Calculated properties

formula; system; method; remark; result
gas-phase abstraction Mo((CH3)3CN)2(N(CH3)2)2 + OH → Mo(CH3C(CH2)(CH3)N)((CH3)3CN)(N(CH3)2)2 + H2O; -; PBE0-D3(BJ)//ωB97X-D3(BJ); the same calculation in ωB97M-V missed its lab check on activation energies; enthalpy of activation at 298 K (doublet pathway, from separated reactants) -30.6 kJ/mol
a-HfO2-coated a-SiO2; "O atom (bonded to 1 Si at 1.59 Å and 1 Hf at 2.02 Å with an angle of 160°; 5.0 Å from the defect's centre; 0.2 Å into the amorphous SiO2 from the interface) at interstitial O (charge -2; 1.4 Å into the amorphous SiO2 from the interface) in a stack"; PBEsol ΔSCF on HSE06 geometries; "atoms' shifts narrowly missed their lab check; one small model of the interface; includes a wider rearrangement of the stack; a lower structure may be missing; includes this model's interface dipole"; "O 1s CLS vs. mean BE inside defect-free a-HfO2 -0.04 eV; O 1s core-level shift in the initial-state approximation, relative to the average for atoms inside the amorphous HfO2 in the absence of the defect -0.86 eV; final-state shift ΔEFS(O 1s) vs. the mean line inside a-HfO2 without the defect 0.82 eV"
(001) slab in vacuum with 6 cation layers cleaved from bulk θ-Al2O3 (space group C2/m); planes indexed in a 11.8 × 2.9 × 5.6 Å lattice, (2×1) surface mesh, loading of 3 H2O/34 Å² on each face; r2SCAN on r2SCAN+rVV10 geometries; the same calculation in r2SCAN+rVV10 missed its lab check; adsorption energy per H2O relative to the bare film (negative if favorable) -1.828 eV
amorphous SiO2 slab bearing 4.1 OH per square nanometer of surface; "band of the antisymmetric C-H stretch of CH3 bonded to C (mixed with the antisymmetric C-H stretch of CH3 bonded to N; 3 modes per cell) at the reacting site before the step (O)2Hf(NEtMe)2* + H2O → (O)2Hf(NEtMe)(OH)* + HNEtMe (earlier: Hf(NEtMe)4 binds at O-H and loses NEtMe as HNEtMe, then the grafted group loses NEtMe as HNEtMe to another O-H), lateral cell size 1.5 nm²"; GGA-PBEsol; one small patch, and a learned potential made the glass; bond length averaged over the stretching bonds 1.102 Å